DFT results

Q: What does DFT-PBE give for Li16Sb2N8O (space group R-3)?
A: The formation energy per atom is -0.60 eV per atom.

Task: estimate the PET-OMat-S (machine-learned potential) result for BaSn (space group Cmcm, no. 63).
Answer: formation energy per atom -0.71 eV per atom

Task: estimate the DFT-r2SCAN result for Cu2ZnSiO4 (space group P-3m1) (remark: doubtful: it includes the strain energy of another functional's geometry).
Answer: formation energy per atom -1.09 eV per atom

Q: What does DFT-PBE give for Ni2GeSi (space group Pmn2_1, no. 31) (remark: doubtful: it includes the strain energy of another functional's geometry)?
A: The formation energy per atom is -0.39 eV per atom.

Q: What does DFT-PBE give for Mn2P (space group P-62m) (remark: doubtful: it includes the strain energy of another functional's geometry)?
A: The formation energy per atom is -0.52 eV per atom.

Task: estimate the DFT-PBE result for BaSrZr2O6 (space group P4/mmm, no. 123).
Answer: formation energy per atom -3.30 eV per atom

Task: estimate the DFT (LDA) result for SnSb (space group P6_3/mmc, no. 194) (remark: doubtful: it includes the strain energy of another functional's geometry).
Answer: formation energy per atom 0.02 eV per atom

Task: estimate the PET-OMat-S (machine-learned potential) result for TaNbN2 (space group Imm2).
Answer: formation energy per atom -1.12 eV per atom

Q: What does DFT-PBEsol give for NbMo (space group R-3m)?
A: The formation energy per atom is 0.27 eV per atom.

Q: What does DFT-PBEsol give for Sr2CaTi3O9 (space group P4/mmm, no. 123)?
A: The formation energy per atom is -3.23 eV per atom.

Task: estimate the DFT-PBEsol result for Ti3Ta3Al2C4 (space group P-3m1, no. 164).
Answer: formation energy per atom -0.79 eV per atom

Q: What does PET-OMat-S+D3(BJ) (machine-learned potential) give for InGaAlN3 (space group Cm, no. 8)?
A: The formation energy per atom is -0.65 eV per atom.

Q: What does PBE+U give for Gd4Ni13B4 (space group Cmmm, no. 65)?
A: The formation energy per atom is -0.35 eV per atom.

Task: estimate the DFT-r2SCAN result for LaLuS3 (space group C2/m, no. 12).
Answer: formation energy per atom -2.30 eV per atom

Task: estimate the PW91 result for CuTaS3 (space group Amm2, no. 38) (remark: doubtful: it includes the strain energy of another functional's geometry).
Answer: formation energy per atom -0.43 eV per atom

Task: estimate the DFT-PBE result for Y2HfGeO7 (space group Cm, no. 8).
Answer: formation energy per atom -2.92 eV per atom